Computed values

Ir7Al in Fm-3m, neutral Ir vacancy (next to 12 Ir), 32-atom cell; r²SCAN; density of states within about 0.4 eV of the Fermi energy 0.719 states/eV per atom
Ra₂Sn(111) slab in Fm3̄m, slab thickness = 9.8 Å; HSEsol; calculated lowest direct bandgap 0.783 eV